We ran r2SCAN+rVV10 on an isolated Na adatom on the clean p(2×2) buckled-dimer Ge(100) surface (remark: this method missed its lab check on metal adatoms; it lies within the top layers, so is no ordinary adatom; may depend on the cell and k-mesh) and found that its Eb of the adatom relative to the free atom (negative = bound) is -2.130 eV.

We ran r2SCAN+rVV10 on the band of the bend of OH bonded to two Hf (mixed with the Hf-O stretch of OH bonded to two Hf; the 4th highest in wavenumber of 4 such; one mode per cell) at the reacting site after the step (O)2HfCl2* + H2O → (O)2HfCl(OH)* + HCl (earlier: HfCl4 binds at O-H and loses Cl as HCl, then the grafted group loses Cl as HCl to another O-H) on hydroxylated m-HfO2(-111) with 2.3 terminal and 2.3 bridging OH groups per nm² (1.3 nm² cell) (remark: such values missed their lab check in r2SCAN+rVV10; the product may have lower forms; less sure, as it couples to atoms that were held) and found that its harmonic frequency is 624 cm-1.

When an O atom (bonded to 3 In; 3.37 Å from the defect) at an O vacancy (charge 0; the missing O was bonded to 2 In and 2 Zn; nearest metals In at 1.6 Å, Zn at 1.9 Å, In at 2.2 Å, Zn at 2.7 Å and In at 3.8 Å) in amorphous In-Zn oxide (In:Zn = 5:1) is calculated with r2SCAN (remark: not checked against measurements; a learned potential made the glass; it may ionize in a larger cell; with the core hole its sign may differ), the initial-state ΔBE(O 1s) vs. the O mean in the defect-free film is -0.39 eV and the initial-state ΔBE(O 1s) vs. the same atom without the defect is 0.03 eV.

We ran HSE06 on r2SCAN geometries on an O atom (bonded to 2 In and 2 Ga; 3.70 Å from the defect) at an O vacancy holding one H (charge +1; as H on metal; the missing O was bonded to 2 In and 1 Ga; nearest metals In at 2.0 Å, Ga at 2.0 Å, In at 2.1 Å, Ga at 3.2 Å and Zn at 3.6 Å) in amorphous InGaZnO_x (In/Ga/Zn molar ratio 2/1/2) (remark: such values missed their lab check; a learned potential made the glass; includes a lasting rearrangement of the glass) and found that its C_Q (e²qQ/h) of ¹⁷O is 3.92 MHz.

When the Cl–C complex (Cl_i–C_Si) in Si (net spin 0 μB at charge +1 and 1 μB at charge 0) is calculated with r2SCAN (remark: from an extrapolated curve; such barriers missed their lab check, and real ones can be far lower), the Eb,n (classical, CC diagram, q = +1 before capture) is 0.01 eV, the Marcus barrier for conduction-band electron capture by the +1 charge state is 0.00 eV and the Marcus activation energy for hole capture by the defect in charge state 0 is 0.39 eV.

When the decomposition of chemisorbed or physisorbed RuF3 to surface-bound RuF2 and F on Al/Ru-terminated RuAl(110) is calculated with harmonic transition-state theory on rev-vdW-DF2 (remark: this method missed its lab check on barriers; further bonds break past the saddle), the log10(kf/s⁻¹) at 200 °C is 7.8, the log10(kf/s⁻¹) at 300 °C is 8.9, the log10(kf/s⁻¹) at 400 °C is 9.6 and the lg(k_rev/s⁻¹) at 300 °C, site-normalised, unit coverages is 6.5.

When the recoil ejection of CuO from the surface of surface obtained by adding 9.1 O atoms per nm² to bare Cu(111) (kick along the outward normal to the group CuO as a whole with ligands that it shared with its neighbours, which has 6 Cu-Cu, 1 Cu-O and 2 O-Cu bonds to the surface and whose Cu lies 0.75 Å below the highest atom, 0.66 nm² cell at 0 K, one trajectory after a recoil of 11.09 eV) is calculated with r2SCAN molecular dynamics (remark: may be off, as the trajectory didn't conserve energy well), the vertical displacement of CuO at 106.34 fs is 3.55 angstrom and the vertical displacement of CuO at 128.87 fs is 4.00 angstrom.

When an O atom (bonded to 1 In and 3 Zn; 2.85 Å from the defect) at an O vacancy holding one H (charge +1; as H on metal; the missing O was bonded to 1 In and 3 Zn; nearest metals Zn at 1.7 Å, Zn at 2.0 Å, Zn at 2.3 Å, In at 2.8 Å and In at 3.1 Å) in amorphous InZnO_x (In/Zn = 1/2) is calculated with r2SCAN (remark: not checked against measurements; a learned potential made the glass; includes a lasting rearrangement of the glass; without the cell's charged background, about 0.2 eV higher per unit of positive charge; with the core hole its sign may differ), the initial-state ΔBE(O 1s) vs. the O mean in the defect-free film is 0.44 eV and the initial-state ΔBE(O 1s) vs. the same atom without the defect is 0.02 eV.

When thermal ALD of MoSi2 with MoF6 precursor followed by SiH2I2 co-reactant on MoSi2(10-11) (hexagonal phase, Si termination) (doses: 10 Pa for 2 s then 100 Pa for 10 s, with 5 s purges) is calculated with a mean-field microkinetic model on rev-vdW-DF2 (worse than guessing on published processes) (remark: this model missed its lab check; some by-products' volatility is assumed; saturation is unsure, as dense layers rebuild the surface; self-limited growth, off the film's composition; the amount may depend on the film's assumed reach), the net Mo growth per cycle at 300 °C is 2.6 atoms/nm² and the net Si growth per cycle at 300 °C is 1.5 atoms/nm².

When the band of the symmetric Mo-C stretch of CH3 bonded to three Mo (one mode per cell) at the reacting site after the step InMe3 → InMe2* + Me* on bare Mo(110) (1.1 nm² cell) is calculated with rev-vdW-DF2 (remark: the product may have lower forms), the average length of the stretching bonds is 2.333 angstrom.

We ran PBEsol on r2SCAN geometries on Ag hopping between interstitial positions in hexagonal TaN (#189) (remark: not checked against measurements) and found that its migration barrier within the (001) plane is 2.92 eV, its migration barrier in all three dimensions is 3.05 eV, its energy cost of the true interstitial over the most stable form, where it replaces a host atom on its site is 0.74 eV and its direct interstitial hopping barrier (no intermediate substitutional configuration) is 2.30 eV.

When the homogeneous gas reaction in which IrH2F4 and AlH3 swap ligands to yield IrH3F3 and AlH2F is calculated with PW6B95-D3(BJ)//ωB97X-D3(BJ) (remark: not checked against measurements; a species has a lower, rearranged form; strong spin-orbit coupling is left out; a species is a high-lying quartet, not what would really form), the ΔH_rxn at 298 K is -116.2 kJ mol⁻¹.

We ran rev-vdW-DF2 on Si-terminated TaSi2(10-12) with subsurface interstitial P (1.0 P atoms/nm², most stable site 2.15 to 4.3 Å deep) (remark: metastable, as a structure with a displaced host atom lies over 1 eV lower) and found that its Δz of P from the topmost clean-surface atoms (positive outward) is -3.88 angstrom, its P–Si nearest-neighbour distance is 2.18 angstrom, its P–Ta nearest-neighbour distance is 2.26 angstrom and its Bader effective charge of P is -1.47 e.

We ran rev-vdW-DF2 with spin-orbit coupling on a two-layer heterojunction with WS2 above and polar α-In2Se3 below (√7×√7 on 2×2 cells, rotated by 19°, the polar layer strained to fit, the polar layer's dipole towards WS2, which lies on its fourfold side) (remark: not checked against measurements) and found that its VBO (WS2 − polar layer) is -0.220 eV, its top of the WS2 valence band referred to the vacuum level under the polar layer is -6.821 eV, its CB offset of WS2 measured from the polar layer's CB edge is 0.619 eV and its WS2 CBM referenced to the vacuum level on the polar-layer side is -5.232 eV.

When the gas-phase reaction Ru(cymene) + C6H5OH → RuH(OC6H5)(cymene) (second reactant: a molecular model of a phenolic hydroxyl; surface modeled: an oxidised carbon mask, or a resist; cymene: p-cymene) is calculated with ωB97X-D3(BJ), the internuclear distance of the reacting H–O bond in the second reactant is 0.96 angstrom and the BO_Mayer(H–O) of the reacting bond in reactant 2 is 0.96.

When CH3O_ads → HCHO_ads + H_ads on silicon-terminated Mo5Si3(110) is calculated with harmonic transition-state theory on RPBE//rev-vdW-DF2, the log10(kf/s⁻¹) at 200 °C is -1.6, the log10(kf/s⁻¹) at 300 °C is 1.0, the log10(kf/s⁻¹) at 400 °C is 2.7 and the lg(k_rev/s⁻¹) at 300 °C, site-normalised, unit coverages is 2.8.

When an O atom (bonded to 3 Ga; 3.32 Å from the defect) at an O vacancy (charge 0; the missing O was bonded to 2 Ga and 1 Zn; nearest metals Zn at 1.6 Å, Ga at 1.7 Å, Ga at 1.7 Å, Ga at 3.2 Å and Ga at 3.7 Å) in amorphous GaZnO_x (Ga/Zn = 5/1) is calculated with r2SCAN (remark: such values missed their lab check; a learned potential made the glass), the C_Q (e²qQ/h) of ¹⁷O is 4.78 MHz and the EFG asymmetry parameter η is 0.54.

When the ligand transfer F* + BI3 → I* + BFI2, which hands I to a top Al atom (originally bonded to 3 O and 3 F) on fluorinated alpha-Al2O3(0001), 15.3 F/nm² (1.37 nm² cell) is calculated with RPBE//r2SCAN+rVV10 (remark: not checked against measurements; a surface atom is also pulled from its site), the reaction energy to the adsorbed products, referenced to the separated reactants, excluding desorption is 1.70 eV.

When the reaction Hf(cyclo[C(CH2)CHCHCHCH])(MeCp)* → Hf(MeCp)* + cyclo[C(CH2)CHCHCHCH]* on Hf/N-terminated HfN(100) is calculated with harmonic transition-state theory on rev-vdW-DF2 (remark: this method missed its lab check on barriers; an adsorbate's ring lies on the surface, and has nearly left its metal; the barrier may be far too high, as the path may not begin at the reactant's lowest pose; DFT didn't follow the whole path), the log10(kf/s⁻¹) at 200 °C is -3.2, the log10(kf/s⁻¹) at 300 °C is -0.4 and the log10(kf/s⁻¹) at 400 °C is 1.6.

We ran r2SCAN ΔSCF on r2SCAN+rVV10 geometries on an N atom (in Cl3H5HfN3Ti; bonded to 2 H, Ti and Hf) of the adsorbed product of the step Hf-N-H* + TiCl4 → Hf-N-TiCl3* + HCl (earlier: HfCl4 binds at N-H and loses Cl as HCl, then NH3 replaces the grafted group's Cl with NH2, releasing HCl (three times)) on β-Si3N4 (0001) with surface densities of 6.0 nm⁻² for NH2 and 6.0 nm⁻² for NH (coverage 0.67 per nm²) (remark: its lab check passed, but had no case like this; the product may have lower forms) and found that its EB(N 1s) (adsorbate-free surface E_vac = 0, calibrated to one experimental line) is 401.54 eV, its N 1s chemical shift referenced to the substrate's own N 1s line is 1.12 eV, its initial-state N 1s chemical shift referenced to the substrate signal is 0.62 eV and its N 1s final-state shift vs. the substrate line is 0.50 eV.

When a recoiling N atom in cubic BN (#216) (bonded to 4 B, 184-atom cell at 0 K, kicked along [0.75 0.4 1], 54° from pointing at a bonded neighbour, on a line that passes 0.9 Å from the N atom 2.4 Å ahead, one trajectory after a recoil of 32.6 eV) is calculated with r2SCAN molecular dynamics, the PKA displacement at t = 2.66 fs is 0.55 angstrom, the PKA displacement at t = 3.74 fs is 0.76 angstrom, the PKA displacement at t = 5.46 fs is 1.05 angstrom, the PKA displacement at t = 8.05 fs is 1.43 angstrom, the PKA displacement at t = 12.15 fs is 1.88 angstrom and the PKA displacement at t = 17.72 fs is 2.32 angstrom.

We ran rev-vdW-DF2 on an ordered monolayer of the phosphonic acid C6H7O3P (R-PO(OH)2 → RPO3H* + ½ H2, R = phenyl) on bare Ag(111) (3.97 molecules per nm², 2 per cell) (remark: not checked against measurements) and found that its energy of reaction per attached molecule starting from the unfunctionalised substrate and the gas (negative if downhill) is -1.42 eV, its reaction energy per unit area relative to the uncoated surface and gas-phase molecules (negative = favorable) is -5.6 eV/nm² and its substrate workfunction (WF) before SAM deposition is 4.80 eV.

We ran PBEsol on a kink in the A step (close-packed, with a square microfacet) on the (111) surface of cubic Ni (#225) (unreconstructed, from the vicinal (9 7 13) surface with kinks 6.1 Å apart and terraces 8.2 Å wide) and found that its reduction in kink energy due to relaxation is 25 meV and its additional missing neighbours per kink compared with the unkinked step (within 2.94 Å) is 1.

We ran PBEsol ΔSCF on r2SCAN+rVV10 geometries on an N atom (bonded to 5 Ta of the surface) of adsorbed atomic N on Ta(110) (clean surface) (coverage 0.81 per nm²) and found that its EB(N 1s) (EF = 0, calibrated to one experimental line) is 397.41 eV.

We ran HSE06 on r2SCAN geometries on an H atom (neighbours Ga at 1.54 Å (which has 4 O); nearest O at 2.58 and 2.59 Å) at an O vacancy with one H 2.6 Å away (charge -1; as H on metal; the missing O was bonded to 3 Ga; the metals nearest to the vacant site are Ga at 1.4 Å, Ga at 1.6 Å, Ga at 2.2 Å, Ga at 3.4 Å and Zn at 3.4 Å) in amorphous Ga-Zn oxide (Ga:Zn = 2:1) (remark: such values missed their lab check, which had only other elements; a learned potential made the glass; metals trap two of the electrons) and found that its quadrupolar coupling C_Q(²H) is 0.078 MHz and its EFG asymmetry parameter η is 0.01.

We ran HSE06 on r2SCAN geometries on a Ga atom (bonded to 4 O; 1.70 Å from the defect) at an O vacancy (charge +2; the missing O was bonded to 3 Ga; nearest metals Ga at 1.7 Å, Ga at 2.1 Å, Ga at 2.2 Å, Ga at 2.5 Å and Ga at 3.3 Å) in amorphous InGaO_x (In/Ga = 1/5) (remark: such values missed their lab check; a learned potential made the glass; the sign means little, as η is near 1) and found that its NQCC C_Q for Ga-71 is 13.4 MHz.

We ran DD-PBE0 on HSE06 geometries on the Sc–Ga complex (Sc_Hf–Ga_Hf) in ordered Hf0.5Zr0.5O2 (#7) (polar orthorhombic phase, Hf and Zr in alternate (001) planes, charge -1, spin 1/2, about C1 symmetry, nucleus: Hf with 7 O at 2.03 to 2.31 Å, 4.7 Å from the atom with the most spin) (remark: this charge is never the stable one) and found that its Voronoi atomic spin population ρ is 0.001 electrons.

When IrCl adsorbed on Al/Ir-terminated IrAl(110) precovered with 6.8 Al(CH3) per nm² (1.02 nm² cell) is calculated with rev-vdW-DF2 (remark: this method missed its lab check on clean surfaces), the formation energy referenced to solid Ir and gas-phase HCl and H2 is -1.81 eV and the change in adsorption energy relative to the clean surface (positive = weaker binding) is -1.94 eV.

When the reaction Ta-N + HCl → Ta-Cl + H-N of one molecule with one Ta-N bond in Ta3N5 glass (at one 1.92 Å bond picked for a low transition state, with the attacked Ta bonded to 5 N, and the leaving N to 3 Ta at angles of 104° and 141° to the bond, in the product) is calculated with r2SCAN+rVV10 (remark: a learned potential made the glass; other bonds change too; the molecule falls apart with no barrier; the attacked bond doesn't fully break), the net Bader charge of the tantalum atom under attack is 2.55 e, the Bader charge q(N) of the leaving atom is -1.54 e, the QTAIM charge of the molecule's Cl atom is -0.64 e and the Bader charge on the transferred H atom is 0.44 e.

When an O atom (bonded to 3 In and 1 Ga; 2.78 Å from the defect) at an O vacancy with two H 2.2 and 4.7 Å away (charge +2; as one H on metal and a hydroxyl; the missing O was bonded to 2 In, 1 Ga and 1 Zn; the metals nearest to the vacant site are Zn at 2.0 Å, Ga at 2.1 Å, In at 2.5 Å, In at 2.9 Å and Ga at 3.2 Å) in amorphous InGaZnO_x (In/Ga/Zn molar ratio 1/2/1) is calculated with LAK on r2SCAN geometries (remark: such values missed their lab check; a learned potential made the glass), the C_Q (e²qQ/h) of ¹⁷O is 1.77 MHz.

We ran r2SCAN+rVV10 on the reaction C2H5* + H* → C2H6(g) (recombinative desorption) at the two atoms of one dimer (Ga-C2H5 and As-H) on otherwise clean GaAs(001) with the α variant of the centred 4×4 reconstruction (the dimer is the middle one of its block, 1.28 nm² cell) (remark: this method missed its lab check on barriers; the surface rearranged as it relaxed) and found that its forward activation energy is 1.42 eV and its reverse activation energy from the adsorbed products is 1.86 eV.

We ran r2SCAN on a free-standing 1 nm diameter [0001] nanowire of Re (P63/mmc) (24 atoms per repeat) and found that its DOS at EF is 0.790 states/(eV atom).